First-principles data

Ti4CrMoPt2 [P4/mmm] by PBEsol -> density of electronic states g(E) within roughly 0.2 eV on either side of the Fermi level 0.706 states/eV per atom, G_VRH 67.48 GPa, Young's modulus (Voigt–Reuss–Hill average) 182.0 GPa, C11 300.5 GPa, C12 158.9 GPa, C13 136.7 GPa
ScRu2P2 [I4/mmm] by OFR2 -> density of electronic states g(E) within roughly 0.2 eV on either side of the Fermi level 0.393 states/eV per atom
La2Au6Al [P-3m1], +0.8% uniaxial strain along [0001] by r2SCAN -> density of electronic states g(E) within roughly 0.2 eV on either side of the Fermi level 0.417 states/eV per atom, strain-induced change in total energy 0.312 meV atom⁻¹, longitudinal stress in uniaxial tension (+) or compression (−) 0.466 GPa
Ti2AlO [P63/mmc] by PBEsol -> density of electronic states g(E) within roughly 0.2 eV on either side of the Fermi level 0.592 states/eV per atom, G_VRH 95.08 GPa, Young's modulus (Voigt–Reuss–Hill average) 239.2 GPa, C11 272.4 GPa, C12 80.63 GPa, C13 124.2 GPa
Ti2VNi3 [R-3m] by PBEsol -> density of electronic states g(E) within roughly 0.2 eV on either side of the Fermi level 1.339 states/eV per atom
TaZn7 [Fm-3m], +3% uniaxial strain along [111], other dimensions held by HSEsol -> density of electronic states g(E) within roughly 0.2 eV on either side of the Fermi level 0.186 states/eV per atom
NbPtS2Se2 [R3m], at 3 GPa by mBEEF -> density of electronic states g(E) within roughly 0.2 eV on either side of the Fermi level 0.498 states/eV per atom
RuPt2Ni2Ga5 [P4mm], at 6 GPa by PBEsol -> density of electronic states g(E) within roughly 0.2 eV on either side of the Fermi level 0.404 states/eV per atom
Co5Al4Pb [P4/mmm] by PBEsol -> density of electronic states g(E) within roughly 0.2 eV on either side of the Fermi level 0.567 states/eV per atom, spin polarisation of the electronic states near the Fermi level 6.32 %, maximum local spin moment 0.196 μB
CeIrSn3 [I4mm] by HISS -> density of electronic states g(E) within roughly 0.2 eV on either side of the Fermi level 0.231 states/eV per atom, spin polarisation of the electronic states near the Fermi level -0.04 %, maximum local spin moment 1.011 μB
Pd6AgAl2 [Fmmm], on the lattice of Pd6CuAl2 by r2SCAN -> density of electronic states g(E) within roughly 0.2 eV on either side of the Fermi level 0.316 states/eV per atom, G_VRH 58.83 GPa, Young's modulus (Voigt–Reuss–Hill average) 161.5 GPa, isotropic Poisson ratio (VRH) 0.372, longitudinal sound speed in the polycrystalline material 5.256 km/s, polycrystalline transverse sound velocity 2.371 km/s
In2B2P3As [P3m1] by r2SCAN (remark: doubtful) -> density of electronic states g(E) within roughly 0.2 eV on either side of the Fermi level 0.267 states/eV per atom
Fe6InGaB [P-6], no spin by HSE06 -> density of electronic states g(E) within roughly 0.2 eV on either side of the Fermi level 0.592 states/eV per atom
VHg [P2_1/m] by r2SCAN (remark: doubtful) -> density of electronic states g(E) within roughly 0.2 eV on either side of the Fermi level 0.875 states/eV per atom
Nb3Al2 [P4/mbm], at 10 GPa by r2SCAN-L -> density of electronic states g(E) within roughly 0.2 eV on either side of the Fermi level 0.383 states/eV per atom
TaS2 [Fmm2], on the lattice of TaSe2 by LDA -> density of electronic states g(E) within roughly 0.2 eV on either side of the Fermi level 0.898 states/eV per atom, average electron speed at the Fermi level 2.213 10⁵ m/s